Computed values

| Compound | Space group | Case | Method | Remark | Highest-frequency Γ mode without LO–TO splitting [cm^-1] |
|---|---|---|---|---|---|
| TaLi3Se2Te2 | No. 35 | - | MACE-MPA-0 (machine-learned potential) | without LO-TO splitting | 347 |
| AuW5 | No. 65 | using the Ta5Au cell parameters | PET-MAD-S 1.6 (machine-learned potential) | without LO-TO splitting | 156 |